We ran r2SCAN meta-GGA on monoclinic Pd8Zn3 [C2/m, no. 12] and found that its mean Zn-site bond distance (CN = 12) is 2.744 Å.
We ran DFT (PBEsol) on monoclinic Zn3CdBi [P21/m, no. 11] and found that its mean Zn-site bond distance (CN = 12) is 3.003 Å.